First-principles data

| compound | space group | case | method | remark | change in fault energy per 1% of sites, estimated for a dilute random solid solution [mJ/m²] |
|---|---|---|---|---|---|
| Ti | P63/mmc | Co on Ti's site at the I2 stacking fault on (0001) | r²SCAN | this method missed its lab check; a lower structure may be missing; this method probably overstates the magnetism | -17.6 |